Task: estimate the HSE06 result for a nitrogen–nickel defect pair (N_Si–Niᵢ) in diamond cubic elemental silicon (Fd3̄m) (remark: the host may rearrange around N_Si–Ni_i(0)).
Answer: E_b (isolated defects minus complex) for N_Si[0] + Niᵢ[0] → (N_Si-Niᵢ)[0] 0.45 eV

Q: What does HSE06 give for F on O's site next to Mg on Ti's site in anatase TiO2 (I41/amd) (remark: the host may rearrange around F_O–Mg_Ti(+1))?
A: The E_b (isolated defects minus complex) for F_O[+] + Mg_Ti[0] → (F_O-Mg_Ti)[+] is 0.40 eV.